Calculated properties

AuCuSn2 (P-3m1, #164) (+3% equibiaxial strain in (10-10)) was studied in revPBE+SOC, where its density of states within about 0.2 eV of the Fermi level equals 0.334 states/eV per atom and its mean Fermi velocity equals 10.55 10⁵ m/s.
Within LDA, stannite Cu2FeSnS4 (+1.5% axial strain in the [110] direction) is found to have a density of states within about 0.2 eV of the Fermi level of 0.447 states/eV per atom, a spin polarisation near the Fermi level of -38.52 %, a largest spin moment on one atom of 2.807 μB, an energy relative to the unstrained cell of 0.898 meV/atom and a uniaxial stress, positive in tension of 1.015 GPa.
IrCo2 (I4/mcm, #140) was studied in GGA-PBE, where its density of states within about 0.2 eV of the Fermi level equals 1.390 states/eV per atom, its spin polarisation near the Fermi level equals -35.97 % and its largest spin moment on one atom equals 1.619 μB.
Within PBEsol+SOC, ScP2S4I (P4/mmm, #123) (6 GPa) is found to have a density of states within about 0.2 eV of the Fermi level of 0.268 states/eV per atom.
Ta2NbMoP4 (P3m1, #156) (+4.5% equibiaxial strain in (0001)) was studied in TPSS, where its density of states within about 0.2 eV of the Fermi level equals 0.279 states/eV per atom.
Within PBE+rVV10L, Ca2CuFeO4 (P4/mmm, #123) is found to have a density of states within about 0.2 eV of the Fermi level of 0.358 states/eV per atom, a spin polarisation near the Fermi level of -55.62 % and a largest spin moment on one atom of 2.971 μB.
CrMoC2 (R-3m, #166) was studied in r²SCAN, where its density of states within about 0.2 eV of the Fermi level equals 0.426 states/eV per atom, its mean Fermi velocity equals 3.862 10⁵ m/s, its spin polarisation near the Fermi level equals 23.53 % and its largest spin moment on one atom equals 2.326 μB.
Ru2CoNiGe4 (R-3m) was studied in GGA-PBE, where its density of states within about 0.2 eV of the Fermi level equals 0.781 states/eV per atom.
TaVSe5 (I4mm) (on the lattice of TaNbSe5) was studied in RPBE, where its density of states within about 0.2 eV of the Fermi level equals 0.565 states/eV per atom, its spin polarisation near the Fermi level equals 47.93 % and its largest spin moment on one atom equals 1.060 μB.
Within r²SCAN, TiSi (R-3m, #166) is found to have a density of states within about 0.2 eV of the Fermi level of 0.750 states/eV per atom and a mean Fermi velocity of 4.292 10⁵ m/s.
Within GGA-PBE, Sc2BSi2 (I4/mmm, #139) is found to have a density of states within about 0.2 eV of the Fermi level of 0.563 states/eV per atom, a Drude plasma energy (mean over directions) of 3.729 eV, a Drude plasma energy (in the basal plane) of 2.916 eV, a Drude plasma energy (along c) of 4.972 eV, a resistivity times mean free path, ρλ (mean over directions) of 16.71 10⁻¹⁶ Ω m² and a resistivity times mean free path, ρλ (in the basal plane) of 22.63 10⁻¹⁶ Ω m².
Y2GaIn2As (Amm2, #38) (1 GPa) was studied in GGA-PBE, where its density of states within about 0.2 eV of the Fermi level equals 0.357 states/eV per atom.
KBiNb2O6 (Pmm2, #25) was studied in GGA-PBEsol, where its density of states within about 0.2 eV of the Fermi level equals 0.360 states/eV per atom.
Mg3Cu3P4 (P-43m, #215) (same cell size and shape as Mg3Cu3As4) was studied in GGA-PBE, where its density of states within about 0.2 eV of the Fermi level equals 0.596 states/eV per atom.
Ni2GeSi (P21/m, #11) was studied in MS2, where its density of states within about 0.2 eV of the Fermi level equals 0.272 states/eV per atom.
RuRhAl (I4mm) (on the lattice of RuCuAl) was studied in LAK, where its density of states within about 0.2 eV of the Fermi level equals 1.187 states/eV per atom and its mean Fermi velocity equals 2.616 10⁵ m/s.
Within MS2, NiAs-type NbS (P63/mmc, #194) (+3% (0001) biaxial strain, out-of-plane dimension fixed) is found to have a density of states within about 0.2 eV of the Fermi level of 0.661 states/eV per atom, a mean Fermi velocity of 5.520 10⁵ m/s, an energy relative to the unstrained cell of 30.38 meV/atom and a mean in-plane stress, positive in tension of 10.34 GPa.
PtPdNi2Si4 (Pm, #6) (+1.5% axial strain in the [010] direction) was studied in GGA-PBEsol, where its density of states within about 0.2 eV of the Fermi level equals 0.234 states/eV per atom, its energy relative to the unstrained cell equals 1.055 meV/atom and its uniaxial stress, positive in tension equals 1.867 GPa.
LaAl2Ge2 (P-3m1, #164) was studied in revTPSS, where its density of states within about 0.2 eV of the Fermi level equals 0.363 states/eV per atom.
Within PW91, Au3Ag2In2Sn2 (Imm2) (-0.75% biaxial strain in the (100) plane) is found to have a density of states within about 0.2 eV of the Fermi level of 0.357 states/eV per atom.
CsCl-type LuHg was studied in vdW-DF-cx, where its density of states within about 0.2 eV of the Fermi level equals 0.690 states/eV per atom and its mean Fermi velocity equals 5.077 10⁵ m/s.
Within GGA-PBE, InGaBi2 (R-3m) is found to have a density of states within about 0.2 eV of the Fermi level of 0.637 states/eV per atom and a mean Fermi velocity of 9.038 10⁵ m/s.
BaAl2PbO6 (P4/mmm, #123) was studied in GGA-PBEsol, where its density of states within about 0.2 eV of the Fermi level equals 0.547 states/eV per atom.
Within GGA-PBE, CsCl-type NiAl (-2% axial strain in the [111] direction) is found to have a density of states within about 0.2 eV of the Fermi level of 0.418 states/eV per atom, a mean Fermi velocity of 7.012 10⁵ m/s, an energy relative to the unstrained cell of 4.784 meV/atom and a uniaxial stress, positive in tension of -6.348 GPa.